Simulation summary

We ran DFT-r2SCAN on ordered Ta0.5Nb0.5Ge2 (#12) and found that its unscreened free-carrier plasma energy ħω_p is 5.54 eV, its minimum unscreened plasma energy over polarizations is 4.58 eV, its first (lowest) plasmon energy is 19.41 eV, its percentage of solar radiation absorbed by an opaque slab is 42 %, its T_vis of a 10 nm film is 17 % and its width of the photon-energy range with hyperbolic dispersion is 0.00 eV. We ran DFT-r2SCAN on CaZn3Ge2 (C2/m) and found that its second-order elastic constant C44 is 18.0 GPa, its second-order elastic constant C55 is 22.7 GPa, its second-order elastic constant C66 is 9.2 GPa, its second-order elastic constant C15 is -5.0 GPa, its second-order elastic constant C25 is -8.2 GPa and its second-order elastic constant C35 is 1.6 GPa. We ran DFT-r2SCAN on Y3Mg3RhCuAl (#174) and found that its intensity reflection coefficient at 450 nm is 56 %, its intensity reflection coefficient at 550 nm is 59 %, its intensity reflection coefficient at 633 nm is 63 % and its intensity reflection coefficient at 650 nm is 62 %. When Mg2UTeO8 (#65) is calculated with DFT-r2SCAN, the closest Te–O contact distance is 1.86 Å, the closest U–O contact distance is 1.92 Å and the closest Mg–O contact distance is 2.03 Å.